Q: What does r2SCAN give for a ZrNbNiP(0 1 0) slab (P2_1/m, No. 11) (film 7.1 angstroms in thickness)?
A: The mean distance to the closest neighbouring atom is 2.389 Å, the extent of the slab's atomic coordinates along the surface normal is 5.479 Å and the minimum interatomic distance is 2.212 Å.

Task: estimate the r2SCAN result for a Sc2RhZn(1 1 0) slab (Fm-3m, No. 225) (film 9.2 angstroms in thickness).
Answer: work function Φ 3.6 eV

Q: What does PBEsol give for U3WN8 (Pm-3m, No. 221)?
A: The orientationally averaged effective hole mass (harmonic average) is 1.424 m_0, the Hill-averaged shear modulus GH is 64.08 GPa, the Hill Young's modulus EH is 178.9 GPa, the max. Γ phonon freq. (computed cell) is 719.2 cm-1 and the Poisson's ratio (Hill) is 0.396.

Task: estimate the r²SCAN+rVV10 result for a RbLiRhF6(11-20) slab (P312, No. 149) (film 5.3 angstroms in thickness).
Answer: max. atomic spin moment ms 0.576 μB

Q: What does r2SCAN give for A15 Mo3Si (Pm-3n, No. 223)?
A: The average DOS within approximately ±0.4 eV of the Fermi level is 0.462 states/eV per atom.

Q: What does HSE06+D3(BJ) give for HfZrS2Te2 (C2/m, No. 12) (remark: doubtful: it includes the strain energy of another functional's geometry)?
A: The formation energy from the elements is -1.4 eV/atom.

Q: What does r2SCAN give for a Mo3CrC4(1 0 0) slab (Imm2, No. 44) (film 4.3 angstroms in thickness)?
A: The surface energy per unit area is 3.5 J/m^2.

Q: What does SevenNet-0 (machine-learned potential) give for Sr4Mg3Al (P4/mmm)?
A: The lowest Γ-point phonon frequency excluding acoustic modes (imaginary reported as negative) is 43.99 cm-1.

Q: What does mTASK give for Ca3SiO (Imma, No. 74)?
A: The average electron effective mass is 0.18 m_0.

Task: estimate the HSE06 result for Ge substituting for In (next to 3 As and 1 P) in In2Al4P3As3 (P3m1) (1 in 8) (remark: doubtful: it includes the strain energy of another functional's geometry).
Answer: energy of substitution 1.3 eV

Q: What does r²SCAN+rVV10 give for a ScZrSi(1 0 0) slab (P4/nmm, No. 129) (film 4.0 angstroms in thickness)?
A: The work function Φ is 3.2 eV.

When Nb2O5 (phase not stated) is measured, the band gap is 3.4 eV (approximate).
Q: What does DD-r²SCANH give for Nb2O5 (P2_1/m, No. 11)?
A: The calculated band gap is 5.0 eV.